{"formula": "one Cl atom replacing one O atom in a-InGaZnO4 cooled at a rate of 3 K ps⁻¹", "case": "charge +1, as a chloride ion, with Cl bonded to In at 2.54 Å, Zn at 2.55 Å, In at 2.56 Å, In at 2.72 Å", "xc": "r²SCAN", "remark": "a learned potential made the glass", "highest harmonic wavenumber of the defect's atoms, with the host held [cm-1]": 287, "Bader charge of that Cl [e]": -0.63}
{"formula": "adsorbed N2O on Si(111):CH3 with every surface Si site bearing one CH3", "case": "0.87 intact molecules per nm²", "xc": "r²SCAN+rVV10", "remark": "at best metastable, as a reacted form is lower in r2SCAN+rVV10", "deformation energy of the surface [eV]": 0.00, "deformation energy of the adsorbate [eV]": 0.00, "interaction energy of the deformed adsorbate and surface [eV]": -0.16, "nonlocal dispersion term of the adsorption energy [eV]": -0.10, "zero-point energy change on adsorption [eV]": 0.01, "highest harmonic wavenumber of the adsorbate [cm-1]": 2338}
{"formula": "gaseous YCp", "case": "name: (cyclopentadienyl)yttrium", "xc": "CCSD(T)//ωB97X-D3(BJ)", "remark": "not checked against measurements", "anion vertical detachment energy [eV]": 0.35}
{"formula": "the gas-phase abstraction Rh(cod)Cp + CH3 → Rh(cyclo[CH2CH2CHCHCH2CHCHCH])Cp + CH4", "case": "cod: 1,5-cyclooctadiene", "xc": "transition-state theory with Eckart tunneling on ωB97M-V//ωB97X-D3(BJ)", "remark": "not checked against measurements", "log10 of the rate constant in cm³ molecule⁻¹ s⁻¹ (100 °C, high-pressure limit)": -17.6, "log10 of the rate constant in cm³ molecule⁻¹ s⁻¹ (200 °C, high-pressure limit)": -16.8, "log10 of the rate constant in cm³ molecule⁻¹ s⁻¹ (300 °C, high-pressure limit)": -16.2, "log10 of the rate constant in cm³ molecule⁻¹ s⁻¹ (400 °C, high-pressure limit)": -15.7}
{"formula": "indium zinc oxide (amorphous, 1 In per 3 Zn)", "case": "O atom (bonded to 1 In and 3 Zn; 3.77 Å from the defect) at interstitial H (charge -1; as H on metal; nearest metals Zn at 1.6 Å, Zn at 1.9 Å, In at 2.9 Å, Zn at 3.0 Å and Zn at 3.0 Å)", "xc": "r²SCAN", "remark": "such values missed their lab check; a learned potential made the glass; usually not the lowest form at this charge", "quadrupole coupling C_Q of ¹⁷O [MHz]": 2.09, "field-gradient asymmetry η": 0.68}
{"formula": "Ir(EtCp)(cod) adsorbed on Si-terminated IrSi(011) (axes b < a < c)", "case": "cod: 1,5-cyclooctadiene", "xc": "detailed balance with unit sticking on rev-vdW-DF2", "remark": "this method missed its lab check on binding energies", "log10 of the desorption rate constant in s⁻¹ (200 °C)": 4.7, "log10 of the desorption rate constant in s⁻¹ (300 °C)": 7.1, "log10 of the desorption rate constant in s⁻¹ (400 °C)": 8.7}
{"formula": "bare anatase TiO2(101)", "case": "recoil ejection of O from the surface, O sitting 0.64 Å below the top atom, 3-fold coordinated to substrate Ti, one run after a 10.32 eV kick straight out along the normal, lateral cell area 1.16 nm², 0 K", "xc": "r²SCAN molecular dynamics", "magnetic moment within the O's atomic spheres (at 59.15 fs) [μB]": 1.37}
{"formula": "slab model of the antipolar orthorhombic Pbca HfO2 (100) surface (free-standing, 6 cation layers)", "case": "10.0 × 5.2 × 5.0 Å cell setting, bare surfaces, lateral lattice parameters relaxed, areas from the unrelaxed slab", "xc": "HSE06 on r²SCAN+rVV10 geometries", "remark": "this method missed its lab check; the k-mesh can miss a band edge", "ionisation energy (from the bulk band edge, mean of both faces) [eV]": 8.82}
{"formula": "Ni at the symmetric Σ7 (21-30)[0001] tilt GB in hexagonal close-packed Ru", "case": "substituted for Ru, areal solute concentration 3.28 atoms/nm²", "xc": "PBEsol + Landauer transport", "remark": "the same calculation in r2SCAN missed its lab check on pure metals' clean boundaries; the solute changed the boundary's structure; may not be converged", "specific resistance added to the clean boundary's [fΩ m²]": -0.017, "specific resistance [fΩ m²]": 0.562, "mean electron reflection probability [%]": 45.0, "Landauer conductance per area [×10¹⁵ S/m²]": 0.8009}
{"formula": "SnCl⁺ + Br + 2e⁻ channel in electron ionization of gaseous SnClBr", "xc": "B2GP-PLYP-D3(BJ)//ωB97X-D3(BJ)", "remark": "not checked against measurements", "thermochemical threshold energy at 0 K [eV]": 10.52}
{"formula": "C2F6(ads) on clean Cu(111)", "case": "1.14 intact molecules per nm²", "xc": "rev-vdW-DF2", "remark": "the same calculation in r2SCAN+rVV10 missed its lab check", "adsorption energy (negative if bound) [eV]": -0.18}
{"formula": "rearranged form of amorphous SiO2 with F", "case": "one impact of a neutral 35 eV Ar atom, incident along the normal, aimed at a point 0.1 Å from the middle of the widest gap between the top atoms, on a line that passes 1.84 Å from F 0.5 Å below the top and 1.56 Å from O 1.2 Å below the top, slab at 0 K", "xc": "r²SCAN molecular dynamics", "remark": "the total energy wasn't well conserved; one trajectory, not a mean; a learned potential made the glass", "greatest recoil energy of any of the slab's O atoms [eV]": 8.71, "greatest recoil energy of any of the slab's Si atoms [eV]": 2.67, "greatest recoil energy of any of the slab's F atoms [eV]": 1.36}
{"formula": "an O vacancy with added S near the interface of amorphous Al2O3 on amorphous In3GaZn2O8", "case": "0.4 Å into the amorphous Al2O3 from interface 1", "xc": "HSE06", "remark": "one site in one model", "net spin moment (charge state +1) [μB]": 1, "length of the S atom's shortest bond, to Al (charge state +1) [Å]": 2.404, "intrinsic atomic orbital (IAO) charge of the S atom (charge state +1) [e]": -0.14, "largest Hirshfeld spin of one atom, on S (charge state +1) [μB]": 0.64}
{"formula": "stack of α-In2Se3 (fourfold side down), α-In2Se3 (fourfold side down) and α-In2Se3 (fourfold side up) (bottom to top) in AbBcA CaAbC BaCcB stacking", "case": "site order: bottom to top, uppercase = anion", "xc": "r²SCAN+rVV10", "remark": "not checked against measurements; rough, as the gap is nearly or fully closed", "mean electrostatic potential at layer 2's atoms minus layer 1's (from the bottom) [mV]": -1130.2, "electron transfer upward from layer 1 to layer 2 [×10¹² cm⁻²]": -5.33, "mean electrostatic potential at layer 3's atoms minus layer 2's (from the bottom) [mV]": 34.4, "electron transfer upward from layer 2 to layer 3 [×10¹² cm⁻²]": -0.62}
{"formula": "first intermediate in the aqueous cleavage of the Si-O bond of Si(OSiH3)2Cl-OSiH3 (a cluster model of SiO2) by water", "case": "3 further explicit waters, in pure water, associative path; at this point: adduct", "xc": "ωB97M-V/SMD//B3LYP-D4", "Si-O Wiberg bond order (bond to the leaving group)": 0.73, "intrinsic atomic orbital charge on the central Si [e]": 1.80, "intrinsic atomic orbital charge on the leaving O [e]": -1.01}
{"formula": "a-MoO3 surface (4.1 OH nm⁻²) representing the native oxide of molybdenum", "case": "reaction O-H* + HfCl4 → O-HfCl3* + HCl, simulation cell cross-section 1.46 nm²", "xc": "r²SCAN+rVV10", "remark": "this method missed its lab check on barriers; one patch of a glass that a learned potential made", "activation barrier (from the adsorbed state) [eV]": 0.48, "transition-state energy (relative to the separated reactants) [eV]": -0.68}
{"formula": "[In(C2H3N3)(H2O)5]³⁺(aq) ⇌ [In(C2H3N3)(OH)(H2O)4]²⁺(aq) + H⁺(aq)", "case": "ligand, in any protonation state: 1,2,4-triazole", "xc": "PBE0-D3(BJ)/SMD//B3LYP-D4 with 12 explicit outer waters", "remark": "the same calculation in ωB97M-V/SMD missed its lab check; the method's mean absolute error on like measurements is 2.2 log units; a structure keeps a stray imaginary mode", "pKa at 25 °C": 3.7}
{"formula": "the reaction MoH2(EtCp)2(g) + 7 N2H4(g) → Mo(s) + 14 HCN(g) + 17 H2(g)", "xc": "ωB97M-V with measured sublimation enthalpies", "remark": "this method missed its lab check", "reaction enthalpy at 298 K [eV]": 12.34}
{"formula": "gallium mononitride", "case": "vacancy–vacancy defect pair (v_N–v_Ga), charge +2, spin 1, about Cs symmetry, nucleus: N with 3 Ga at 1.92 to 1.93 Å, with the most spin, mean of 2 alike", "xc": "DD-PBE0 on HSE06 geometries", "isotropic ¹⁴N hyperfine coupling a [MHz]": 16.5, "axial ¹⁴N hyperfine coupling b (A∥ = a + 2b) [MHz]": 18.2, "quadrupole coupling eQVzz/h of ¹⁴N [MHz]": 3.89, "net spin on the atom (in its Voronoi cell) [electrons]": 0.795}
{"formula": "Si dangling bond (backed by three Si) near the interface of SiO2 on Si(001) under 1.5% biaxial tension", "case": "distance from interface 2 into the Si: 0.9 Å", "xc": "HSE06", "remark": "one site in one model", "net spin moment (charge state 0) [μB]": 1, "length of the Si atom's shortest bond, to Si (charge state 0) [Å]": 2.368, "intrinsic atomic orbital (IAO) charge of the Si atom (charge state 0) [e]": -0.02, "largest Hirshfeld spin of one atom, on Si (charge state 0) [μB]": 0.57}
{"formula": "H atom transfer from adsorbed SiHOH to the Si-terminated (112) surface of tetragonal WSi2, leaving SiOH*", "xc": "harmonic transition-state theory on rev-vdW-DF2", "remark": "this method missed its lab check on barriers; the barrier may be too low, as DFT didn't follow the whole path", "log10 of the forward rate constant in s⁻¹ (200 °C)": 6.6, "log10 of the forward rate constant in s⁻¹ (300 °C)": 7.8, "log10 of the forward rate constant in s⁻¹ (400 °C)": 8.6, "log10 of the backward rate constant in s⁻¹ (300 °C, per site at unit coverages)": 6.2}
{"formula": "gas-phase oxidative addition Pt(CH3)2(cod) + H2O → PtH(CH3)2(cod)(OH)", "case": "cod: 1,5-cyclooctadiene", "xc": "transition-state theory with Eckart tunneling on ωB97M-V//ωB97X-D3(BJ)", "remark": "this method missed its lab check on rates; may be far slower at low pressure", "log10 of the reaction probability per collision (100 °C, high-pressure limit)": -31.1, "log10 of the reaction probability per collision (200 °C, high-pressure limit)": -25.5, "log10 of the reaction probability per collision (300 °C, high-pressure limit)": -21.8, "log10 of the reaction probability per collision (400 °C, high-pressure limit)": -19.1}
{"formula": "gallium zinc oxide (amorphous, 1 Ga per 5 Zn)", "case": "O atom (bonded to 1 Ga and 2 Zn at 1.79 to 1.97 Å), defect-free, melt-quenched sample 2", "xc": "LAK on r²SCAN geometries", "remark": "such values missed their lab check; a learned potential made the glass", "quadrupole coupling C_Q of ¹⁷O [MHz]": 3.71}
{"formula": "clean alpha-phase Al2O3(0001) substrate after NO adsorption", "case": "0.73 intact molecules per nm²", "xc": "r²SCAN+rVV10", "shortest bond from adsorbate N to surface Al [Å]": 2.08, "largest change in N-O bond length on adsorption [Å]": -0.001}